r2SCAN+rVV10 shifted to the HSE06 gap run on C3H6S4 in No. 14 finished: 589 nm refractive index along an indicatrix axis inclined at 5° to a = 1.96, refractive index at 589 nm approximately along c* = 2.01, refractive index for 589 nm light polarised parallel to the b-axis = 2.09
DFT-r2SCAN run on UNa2SiO6 in No. 142 finished: VB1–VB2 splitting = 0.00 eV
r2SCAN+rVV10 run on CsTlSiSeS2 in C2/m finished: Vzz(Si) = 2.51 ×10²¹ V/m², asymmetry parameter of the electric field gradient at Si = 0.97, Vzz(Se) = 23.8 ×10²¹ V/m², asymmetry parameter of the electric field gradient at Se = 0.12
DFT-r2SCAN run on Sn2PuKF8 in No. 2 finished: mean atomic volume = 18.0 Å^3/atom